First-principles data

At the LAK ΔSCF on r2SCAN geometries level, the metal atom (of those within 4 Å) whose 1s level changes most at an O vacancy (charge +2) in amorphous InGaZnO₄ quenched at 270 K/ps (remark: not checked against measurements; a learned potential made the glass; without the cell's charged background, about 0.2 eV higher per unit of positive charge; some sites aren't minima in HSE06; some sites include a lasting rearrangement of the glass) shows a mean In 3d core-level binding-energy shift over 13 In sites (relative to the In mean in the defect-free film) of 0.44 eV, a lower end of the range of In 3d binding-energy shifts ΔEb at 13 In sites (zero at the In mean of the film without defects) of 0.04 eV, a shift in In 3d core-electron binding energy (ΔCEBE) from the In average of the film without defects, maximum of 13 indium sites of 0.83 eV, an In 3d XPS binding-energy shift from the element's average in the defect-free film (mean over the 4 sites 4-fold coordinated by O) of 0.59 eV and an In 3d XPS binding-energy shift from the element's average in the defect-free film (mean over the 7 sites 5-fold coordinated by O) of 0.34 eV.